[transition-state theory on ωB97M(2)//PBE0-D3(BJ)] gas-phase reaction BiH2(NEtMe) → BiH + HNEtMe (remark: not checked against measurements; the products need a change of spin): base-10 logarithm of the high-pressure limiting rate constant (in s⁻¹) at 200 °C = -1.9, base-10 logarithm of the high-pressure limiting rate constant (in s⁻¹) at 300 °C = 0.8, base-10 logarithm of the high-pressure limiting rate constant (in s⁻¹) at 400 °C = 2.6
[transition-state theory on rev-vdW-DF2//r²SCAN+rVV10] bare Cu(111), reaction Ru(tmm)(CO)3 → Ru(tmm)(CO)2* + CO* (Ru(tmm)(CO)3 = tricarbonyl(trimethylenemethane)ruthenium) at a full inhibitor layer of 1-hexyne (bound by BuCCH → C6H9* + ½ H2; 6.1 per nm²), less one molecule per cell,, 1.48 nm² cell, gas at 10 Pa (remark: not checked against measurements; from a constrained structure, not a true saddle; the inhibitors move aside, over an unknown barrier; the top may be a constrained point on the way into the layer; with estimated vibrations): Arrhenius activation energy referenced to the adsorbed state at 250 °C = 2.15 eV, log10(k/s⁻¹) from the adsorbed state at 250 °C = -8.7, log10(k_−1/s⁻¹) for the reverse step at 250 °C = -0.5, log10 of the forward rate per site in s⁻¹ at 250 °C, ignoring the reverse reaction = -19.2
[rev-vdW-DF2] H2(ads) + Cl(ads) → HCl(ads) + H(ads) on Al/Ni-terminated NiAl(110) (remark: DFT didn't follow the whole path): length of the breaking H-H bond at the TS = 1.41 Å, length of the forming H-Cl bond in the transition state = 1.43 Å, imaginary frequency of the transition state (magnitude, rigid slab) = 280 cm⁻¹, net atomic Bader charges summed over the adsorbate in the transition state = -0.50 e, ZPE correction to Ea,fwd = -0.04 eV
[LAK on r²SCAN geometries] amorphous Ga-Zn mixed oxide with a molar Ga-to-Zn ratio of 1:1, Zn atom (with a share of the trapped electrons; neighbours O at 1.99 and 2.01 Å; nearest metal Ga at 2.41 Å; 2.21 Å from the defect) at an O vacancy holding one H (charge -1; as H on metal; the missing O was bonded to 2 Ga and 2 Zn; nearest metals Zn at 1.9 Å, Ga at 2.1 Å, Ga at 2.1 Å, Zn at 2.2 Å and Zn at 3.2 Å) (remark: such values missed their lab check; a learned potential made the glass; metals trap two of the electrons, and in HSE06 such forms are almost never as stable as charge +1): C_Q(⁶⁷Zn) = 46.7 MHz, η (EFG) = 0.46